Calculated properties

According to HSE06, the (110) surface of Zr2Ti2VN5 [I4mm] (8.7 Å film) has a calculated band gap E_g of 0.00 eV.
According to r2SCAN+SOC, the (100) surface of YZn2Ga2 [P4/nmm] (6.1 Å film) has a calculated band gap E_g of 0.00 eV.
At the HISS level, a (010)-oriented surface of Ca2HfPbO6 [P21/c, monoclinic] (11.6-Å-thick slab) shows a calculated band gap E_g of 4.08 eV.
According to HISS, Ti2Nb2C3N [R-3m] has a calculated band gap E_g of 0.00 eV.
According to PBEsol+DMFT, Zr3NbS8 [R-3m, rhombohedral] has a calculated band gap E_g of 0.00 eV.
According to HSE06, a (100)-oriented surface of Ca2Au2Zn [P4/mbm, tetragonal] (11.0-Å-thick slab) has a calculated band gap E_g of 0.00 eV.
According to HSE06, a (110)-oriented surface of Ta5Rh [P4/mmm, tetragonal] (9.2-Å-thick slab) has a calculated band gap E_g of 0.00 eV.
According to HSE06, a (001)-oriented slab of strontium nitride fluoride (Sr2NF) (~13 Å thick, outermost F replaced by H) has a calculated band gap E_g of 1.94 eV.
At the HISS level, a (0001)-oriented surface of ZrZn3 [P63/mmc, hexagonal] (8.6-Å-thick slab) shows a calculated band gap E_g of 0.00 eV.
According to HSE06, the (11-20) surface of InCuGa2O4 [P-6m2] (6.0 Å film) (remark: doubtful: the cells may differ in a second way, such as a distortion that only some of them made, so their differences needn't come from the stated change) has a calculated band gap E_g of 0.35 eV.
According to HSE06, Cu4Hg2Si2Te5S3 [P1] has a calculated band gap E_g of 1.20 eV.
According to rev-vdW-DF2, AsP3 [R3m, rhombohedral] has a calculated band gap E_g of 0.00 eV.